Simulation summary

Task: estimate the r2SCAN with HSE06's shift result for glassy Se50Te40P10 (remark: a learned potential made the glass).
Answer: real part of the refractive index at 1550 nm 3.941

Q: What does r2SCAN with HSE06's shift give for glassy (HfO2)0.462(TiO2)0.385(La2O3)0.099(SiO2)0.055 (remark: a learned potential made the glass)?
A: The computed Tauc band gap is 4.39 eV and the real part of the refractive index at 633 nm is 2.136.

Q: What does r2SCAN+rVV10 give for amorphous Ta78Nb17Al5 oxide (remark: a learned potential made the glass)?
A: The mass per unit volume is 6.713 g/cm3, the Young's modulus of elasticity is 86.6 GPa, the average cation coordination number is 5.48, the average bond distance is 1.943 Å and the formation energy per atom (E_form) is -3.00 eV per atom.

Q: What does HSE give for glassy SiO1.854N0.098 (remark: a learned potential made the glass)?
A: The computed band gap (tail states included) is 5.31 eV.